[rev-vdW-DF2] reaction NiCp(NO)* → Ni(NO)* + (Cp)* on Ni-terminated δ-Ni2Si(100) (axes b < a < c) precovered with 7.6 H per nm², 1.05 nm² cell (remark: this method missed its lab check on clean surfaces' barriers; the barrier may be too high, as the path starts above the reactants' lowest state; the layer rearranges into a higher form than its reference, and a lower one may exist): apparent activation energy relative to the gas-phase reactant = -0.82 eV